{"formula": "gaseous MoCl5(NHMe)", "case": "name: pentachloro(methylamido)molybdenum", "xc": "PBE0-D3(BJ)//ωB97X-D3(BJ)", "remark": "not checked against measurements", "vertical ionisation energy (VIE) [eV]": 9.76, "vertical first electron affinity [eV]": 3.95, "electron affinity E(optimized neutral) − E(optimized anion) [eV]": 4.24, "vertical detachment energy of the anion [eV]": 4.38}
{"formula": "gaseous GeFCl", "case": "name: chlorofluorogermylene", "xc": "PBE0-D3(BJ)//ωB97X-D3(BJ)", "vertical ionisation energy (VIE) [eV]": 10.90}
{"formula": "gaseous Y(SH)", "case": "name: (sulfanyl)yttrium", "xc": "r2SCAN-D4//ωB97X-D3(BJ)", "remark": "not checked against measurements", "vertical ionisation energy (VIE) [eV]": 5.92, "adiabatic ionization energy [eV]": 5.90, "vertical first electron affinity [eV]": 0.90, "electron affinity E(optimized neutral) − E(optimized anion) [eV]": 0.98, "vertical detachment energy of the anion [eV]": 1.02}
{"formula": "gaseous Si2Cl6", "case": "name: hexachlorodisilane (HCDS)", "xc": "r2SCAN-D4//ωB97X-D3(BJ)", "remark": "this method's mean absolute error is over its lab check's limit", "vertical ionisation energy (VIE) [eV]": 10.12}
{"formula": "gaseous BCl2(NH2)", "case": "name: aminodichloroborane", "xc": "PBE0-D3(BJ)//ωB97X-D3(BJ)", "vertical ionisation energy (VIE) [eV]": 10.74}
{"formula": "gaseous Y(SH)2", "case": "name: bis(sulfanyl)yttrium", "xc": "r2SCAN-D4//ωB97X-D3(BJ)", "remark": "not checked against measurements", "vertical ionisation energy (VIE) [eV]": 6.31, "adiabatic ionization energy [eV]": 6.08, "vertical first electron affinity [eV]": 1.15, "electron affinity E(optimized neutral) − E(optimized anion) [eV]": 1.24, "vertical detachment energy of the anion [eV]": 1.28}
{"formula": "gaseous GaCl(NH3)", "case": "name: amminechlorogallium", "xc": "CCSD(T)//ωB97X-D3(BJ)", "remark": "not checked against measurements", "vertical ionisation energy (VIE) [eV]": 8.87, "adiabatic ionization energy [eV]": 8.14}
{"formula": "gaseous B(CF3)", "case": "name: (trifluoromethyl)boron", "xc": "CCSD(T)//ωB97X-D3(BJ)", "vertical ionisation energy (VIE) [eV]": 10.54, "adiabatic ionization energy [eV]": 10.29}